* Ge-doped rutile TiO<sub>2</sub> (1 Ge replacing Ti in 8 formula units), (110) film coherently strained to SnO<sub>2</sub>, space group P1, ideal rutile axes with a ≤ b: LDA (remark: not checked against measurements; for one orientation of the dopants) a 4.533 angstrom, lattice parameter b 4.536 angstrom, lattice constant c 3.192 angstrom, formula unit volume V<sub>fu</sub> 32.70 Å3, maximum deviation of the cell angles from 90° 4.8 °
* Ga-substituted Al<sub>0.75</sub>Sc<sub>0.25</sub>N in the layered hexagonal phase, kept flat, with Ga at 16.7% cation-site occupancy, film constrained in plane to the (0001) net of the wurtzite phase, equibiaxial strain +2%, alloy modeled by one Al<sub>28</sub>Sc<sub>12</sub>Ga<sub>8</sub>N<sub>48</sub> SQS: r²SCAN (remark: not checked against measurements) lattice constant a 3.296 angstrom, c 4.474 angstrom